{"compound": "monoclinic HfO2", "space_group": "P21/c", "system": "Br on O's site, on the O site with 3 Hf neighbours at a mean 2.08 Å, net spin 1 μB at charge 0 and 0 μB at charge -1", "method": "r2SCAN", "remark": "one charge would lose its carrier to a band", "generalised configuration coordinate offset ΔQ between the 0 and -1 charge states [amu^½ Å]": 1.52, "maximum ionic displacement between the 0 and -1 charge states [Å]": 0.11}